Computed values

amorphous indium gallium zinc oxide with an atomic ratio of In:Ga:Zn = 5:1:3, O atom (bonded to 3 In and 1 Zn at 2.02 to 2.22 Å), sample 2, generated by quenching, no defect introduced
functional: DFT (r2SCAN)
remark: such values missed their lab check; a learned potential made the glass
quadrupole coupling C_Q of ¹⁷O: 2.78 MHz
field-gradient asymmetry η: 0.37

gas-phase reaction RuO4 + Si(OH)(NH2)3 → RuO3(OSi(NH2)3)(OH), second reactant: a molecular model of a silanol on nitride; surface modeled: silicon nitride
functional: ωB97M-V//ωB97X-D3(BJ)
Eckart tunneling factor at the highest transition state (100 °C): 2.2
Eckart tunneling factor at the highest transition state (200 °C): 1.6
Eckart tunneling factor at the highest transition state (300 °C): 1.4
Eckart tunneling factor at the highest transition state (400 °C): 1.3

bare Ru(0001), reaction [C4H9S]* + HfCl4 → Cl* + [C4H9S]HfCl3 at a full inhibitor layer of butanethiol (bound by BuSH → C4H9S* + ½ H2; 5.7 per nm²), 1.57 nm² cell
functional: rev-vdW-DF2//r2SCAN+rVV10
remark: not checked against measurements; from a constrained structure, not a true saddle; the top may be a constrained point on the way into the layer
transition-state energy (relative to the separated reactants): 2.25 eV

magnesium adatom on free-standing monolayer hexagonal BN
functional: r2SCAN+rVV10
remark: such values missed their lab check
transition level above valence band (+1/0): 0.88 eV
transition level relative to the vacuum level (+1/0): -5.16 eV

amorphous In-Ga-O with In:Ga = 1:5, In atom (with a share of the trapped electrons; neighbours O at 2.09, 2.21, 2.27 and 2.51 Å; nearest metal In at 2.77 Å; 4.6 Å from the defect) at interstitial H (charge -1; as a hydroxyl; nearest metals Ga at 2.4 Å, Ga at 2.7 Å, In at 2.7 Å, Ga at 2.9 Å and Ga at 3.6 Å)
functional: DFT (r2SCAN)
remark: not checked against measurements; a learned potential made the glass; metals trap two of the electrons, and in HSE06 such forms are almost never as stable as charge +1; includes a lasting rearrangement of the glass; without the cell's charged background, about 0.2 eV higher per unit of positive charge; with the core hole its sign may differ
initial-state In 1s binding-energy shift (relative to its element's mean in the defect-free film): 0.16 eV
initial-state In 1s binding-energy shift (relative to the same atom without the defect): 0.10 eV

amorphous Ga-Zn-O with Ga:Zn = 2:1, Ga atom (neighbours O at 1.82, 1.83, 1.86 and 1.93 Å; nearest metal Ga at 3.03 Å; 4.93 Å from the defect) at an O vacancy (charge +1; the missing O was bonded to 2 Ga and 1 Zn; nearest metals Ga at 1.9 Å, Zn at 2.0 Å, Ga at 2.2 Å, Ga at 3.2 Å and Ga at 3.5 Å)
functional: DFT (r2SCAN)
remark: a learned potential made the glass; this form is never the stable one in HSE06
net s spin on the atom (in its PAW sphere): 0.003 electrons
net p spin on the atom (in its PAW sphere): 0.002 electrons
net d spin on the atom (in its PAW sphere): 0.001 electrons

Cl-terminated Si(001)-(2×1) under +3.0% in-plane strain, reaction H(g) + Cl* → HCl(g) (abstraction by a radical) at a surface Si atom, periodic surface cell, 2.51 nm²
functional: HSE06-D3(BJ)//r2SCAN+rVV10
remark: r2SCAN+rVV10 missed its lab check on barriers
activation barrier (from the adsorbed state): 0.36 eV
transition-state energy (relative to the separated reactants): 0.34 eV
reverse barrier (from the adsorbed products): 0.93 eV
overall barrier (largest rise from any state to a later one, desorption included): 0.36 eV

Y/Ta co-substituted Pca2₁ HfO2 (Y on 3.12% of cation sites, Ta on 3.12% of cation sites), 0 GPa, Hf30YTaO64 quasirandom supercell, single configuration
functional: DFT-LDA
remark: not checked against measurements
lattice constant a: 5.186 Å
lattice constant b: 4.983 Å
lattice constant c: 5.003 Å